Simulation summary

monoclinic gallia, (100) surface, 17.9 Å thick film | PBE+D4 | ionization energy 7.02 eV
ZrTiN2 in R-3m, B substituting for N (next to 3 Ti and 3 Zr), 1 in 16 | PBEsol+U | density of states within about 0.4 eV of the Fermi level 0.359 states/eV per atom
Cu4Zn in I4/m | PBE | energy of formation -0.05 eV/atom
Hf3Zr2N5 in Immm, C substituting for N (site 3 of 3), 20% C | LDA (VWN) | density of states within about 0.4 eV of the Fermi level 0.287 states/eV per atom
Pd6CoMn in P4/mmm | PBEsol | net moment 0.94 μB/atom
InGa3Se2S2 in P3m1, neutral In vacancy, 32-atom cell | PBE+D3 (remark: doubtful) | net spin moment of the cell 0.333 μB | largest spin moment on one atom 0.102 μB
TiGe2O6 in C2, (001) surface, 11.6 Å film | LDA (remark: doubtful: the cells may differ in a second way, such as a distortion that only some of them made, so their differences needn't come from the stated change) | theoretical band gap 3.29 eV
TiNbCN in I-4m2 | PBEsol | density 6.764 g/cm³ | mean distance to the nearest neighbour 2.139 Å | lattice constant a 4.337 Å | lattice constant c 8.709 Å | mean distance from N to its 6 nearest neighbours 2.188 Å | mean distance from C to its 6 nearest neighbours 2.156 Å
VTiHf2O8 in Cm | PBE | volume 13.4 Å³/atom
strontium monotelluride, (001)-oriented slab, ca. 13 Å thick | HSE06@PBE | ionization energy 5.00 eV
ScYN2 in C2/m, (010) surface, 5.0 Å thick film | PBEsol | theoretical band gap 0.21 eV
Zn2Cd2SeTe3 in R3m | PBE | lowest optical phonon at the zone centre (negative if imaginary) 28.21 cm⁻¹